First-principles data

Within r²SCAN, interstitial O in amorphous In-Ga-O with an In/Ga atomic ratio of 1/5 (charge -2, as an oxide ion, with O bonded to Ga at 1.83 Å, Ga at 1.88 Å, In at 2.10 Å) (remark: a learned potential made the glass) is found to have a highest harmonic vibrational frequency of the defect atoms (host fixed) of 716 cm^-1 and a Bader charge on that O atom of -1.29 e. Within r²SCAN, interstitial O in amorphous Ga-Zn-O with an Ga/Zn atomic ratio of 1/1 (charge -2, as an oxide ion, with O bonded to Ga at 1.86 Å, Ga at 1.86 Å, Zn at 1.95 Å) (remark: a learned potential made the glass) is found to have a highest harmonic vibrational frequency of the defect atoms (host fixed) of 715 cm^-1 and a Bader charge on that O atom of -1.33 e.